First-principles data

According to PBE+D3(BJ)+SOC, Au₇Ag (space group Pmmm) (+0.75% uniaxial strain along [001]) has a DOS(EF) of 0.322 states/eV per atom.
At the DFT-PBE level, MoN (space group P6̄m2) (on the lattice of TaN) shows a DOS(EF) of 0.590 states/eV per atom and a Fermi velocity averaged over the Fermi surface of 5.899 10⁵ m/s.
According to WC, Bi (space group Im-3m) (at 0.5 GPa) has a DOS(EF) of 0.643 states/eV per atom and a Fermi velocity averaged over the Fermi surface of 13.74 10⁵ m/s.
According to DFT (LDA), ordered TaTe₁.₅Se₀.₅ (space group P3m1) has a DOS(EF) of 0.840 states/eV per atom.
According to PW91, Ca2TiNbSe6 (space group P-3m1) has a DOS(EF) of 0.177 states/eV per atom.
According to DFT-PBE, HfFeSe (space group F4̄3m) has a DOS(EF) of 0.089 states/eV per atom.
According to DFT-PBEsol, Mo4HgPb (space group C2/m) (at 3 GPa) has a DOS(EF) of 0.682 states/eV per atom.
According to DFT-PBE, hcp Ni (space group P6₃/mmc) (remark: doubtful) has a DOS(EF) of 2.275 states/eV per atom.
According to vdW-DF-cx, Ni₂Ag₃Cu₂Ga (space group Pmmm) (-3% biaxial strain in the (001) plane) has a DOS(EF) of 0.306 states/eV per atom.
According to SCAN, Zr₄Al₂CO (space group P3̄m1) has a DOS(EF) of 0.430 states/eV per atom.
At the vdW-DF2 level, WReS₂Se₂ (space group P3m1) shows a DOS(EF) of 0.592 states/eV per atom.
At the DFT-PBE level, NbP (space group P6̄m2) shows a DOS(EF) of 0.221 states/eV per atom and a Fermi velocity averaged over the Fermi surface of 3.502 10⁵ m/s.
According to DFT-PBE, NbW (space group I4₁/amd) (-1% biaxial strain in the (110) plane) has a DOS(EF) of 0.654 states/eV per atom, a strain energy of 3.470 meV/atom and a mean in-plane stress σ∥ (positive = tensile) of -3.242 GPa.
According to DFT-PBEsol, RuNiGa2 (space group P4/mmm) (+1.5% shear strain between [100] and [001]) has a DOS(EF) of 0.340 states/eV per atom and a Fermi velocity averaged over the Fermi surface of 5.521 10⁵ m/s.
According to DFT-PBEsol, rock-salt ZrN (space group Fm3̄m) has a DOS(EF) of 0.327 states/eV per atom, a Fermi velocity averaged over the Fermi surface of 10.42 10⁵ m/s, a Voigt–Reuss–Hill shear modulus of 162.4 GPa, an isotropic Young's modulus in the Voigt–Reuss–Hill (VRH) scheme of 406.0 GPa, a C11 of 590.1 GPa and a C12 of 110.7 GPa. Experiment gives ZrN (Fm-3m) a shear modulus of 159 GPa (NaCl type), a Young's modulus of 510 GPa (fcc), a C11 of 471 GPa (rock salt) and a C12 of 88 GPa (rock salt).
According to DFT-PBEsol, MnWSb₂ (space group P3̄m1) has a DOS(EF) of 1.147 states/eV per atom and a maximum spin magnetic moment on a single atom of 3.098 Bohr magnetons.